Simulation summary

Within HSE, rutile-type tungsten dioxide (biaxially strained by +1% in the (100) plane) (remark: doubtful: the run may have ended in a false, metastable or unconverged electronic or spin state) is found to have a DOS within ~0.2 eV of E$_F$ of 0.168 states/eV per atom.